Simulation summary

compound & symmetry & case & theory & result \\
\hline
Sr4Au3Sb & I4/mmm, tetragonal & (001) biaxial strain, ε = +2% & r²SCAN & density of states within about 0.2 eV of the Fermi level 0.524 states/eV per atom; energy relative to the unstrained cell 5.561 meV/atom; mean in-plane stress, positive in tension 1.479 GPa \\
FeCo2Ni & I-4m2, tetragonal & +1.6% (001) biaxial strain, out-of-plane dimension fixed & GGA-PBEsol & net magnetic moment 1.6 μB per atom \\
ordered Ca2AsCl0.5I0.5 & R-3m, rhombohedral & - & GGA-PBEsol & formation energy -1.6 eV per atom \\
MnRu4Si3 & I4/mmm, tetragonal & - & GGA-PBEsol & formation energy -0.6 eV per atom \\